| Formula | Symmetry | Case | measured | Theory | Remark | ΔE_f [eV per atom] |
|---|---|---|---|---|---|---|
| Pb5CdSn2Se8 | #8 | - | - | r2SCAN | - | -0.60 |
| Rb2NbVS4 | #187 | - | - | HSE06 | doubtful: it includes the strain energy of another functional's geometry | -1.12 |
| Mn4GeTe5 | #166 | - | - | r²SCAN+rVV10 | not the ground state; doubtful: it includes the strain energy of another functional's geometry | -0.41 |
| MgSnS2 | #25 | - | - | LDA | doubtful: it includes the strain energy of another functional's geometry | -0.92 |
| TaCoTe5 | #63 | - | - | rev-vdW-DF2 | doubtful: it includes the strain energy of another functional's geometry | -0.24 |
| CoNi4Ru2Ge4 | #156 | - | - | RPA@PBEsol | doubtful: it includes the strain energy of another functional's geometry | -0.11 |
| ilmenite-type ZnTiO3 | #148 | - | formation enthalpy -309.1 kcal/mol (298 K) | PBEsol | - | -2.49 |
| La4SnAsTe2 | P2/m | - | - | LDA | doubtful: it includes the strain energy of another functional's geometry | -1.42 |
| CSe2 | #136 | - | - | PET-OMat-S (machine-learned potential) | doubtful: it includes the strain energy of another functional's geometry | 0.66 |
| NbIrSi | #74 | - | - | RPA@r²SCAN | - | -0.66 |
| Hg2GeTe4 | #121 | - | - | rVV10 | doubtful: it includes the strain energy of another functional's geometry | 0.01 |
| TiZr3SSe7 | #156 | - | - | HSE06+D3(BJ) | doubtful: it includes the strain energy of another functional's geometry | -1.49 |
| MgScSn6 | #123 | - | - | LDA | doubtful: it includes the strain energy of another functional's geometry | -0.19 |
| Y3Pd3CdIn2 | #38 | - | - | PBEsol | - | -0.82 |
| GdPdAl | Pnma | - | - | PET-OMat-S (machine-learned potential) | - | -0.86 |
| ZrTeFI | R3m | R3m order with 55% unlike pairs | - | PET-MAD-S 1.6+D3(BJ) (machine-learned potential) | - | -1.96 |
| ReMo3S2Se4Te2 | #156 | - | - | HSE06+D3(BJ) | doubtful: it includes the strain energy of another functional's geometry | -0.55 |
| RuCoO3 | #148 | - | - | r2SCAN | doubtful: it includes the strain energy of another functional's geometry | -1.09 |
| BaAg2SiS3Se | #1 | - | - | SG4 | - | -0.85 |
| MoZrVS6 | #156 | - | - | r²SCAN+rVV10 | doubtful: it includes the strain energy of another functional's geometry | -1.16 |
| Hf7Co6 | #166 | - | - | MACE-MPA-0 (machine-learned potential) | - | -0.30 |
| ScPtCuSn | #216 | - | - | r²SCAN+D3(BJ)-ATM | - | -0.73 |
| YLuSc2O6 | #164 | - | - | MACE-MPA-0 (machine-learned potential) | - | -3.70 |
| SbInPAs | #160 | - | - | vdW-DF-C09 | doubtful: the cells may differ in a second way, such as a distortion that only some of them made, so their differences needn't come from the stated change | 0.19 |
| CrWCo10 | #8 | - | - | PBEsol | doubtful | 0.04 |
| Ca2LaYGa4Si4 | C2/m | - | - | r2SCAN | - | -0.62 |
| PtCo3Si8 | #65 | - | - | r2SCAN | - | -0.43 |
| Ca2LaPt2PdGe3 | #38 | - | - | PET-OMat-S (machine-learned potential) | - | -0.85 |
| Ni2AuTe6 | #162 | - | - | OFR2 | - | -0.19 |
| Lu2ZnSi | #123 | - | - | PBEsol | - | -0.47 |
| PtTi7 | Fm-3m | - | - | AM05 | doubtful: it includes the strain energy of another functional's geometry | -0.15 |
| CaMgAu4 | F-43m | - | - | r²SCAN-L | - | -0.44 |